Computed values

hybrid DFT (HSE06) gives Ti3Ge (#223) a density of electronic states g(E) within roughly 0.4 eV on either side of the Fermi level of 0.973 states/eV per atom.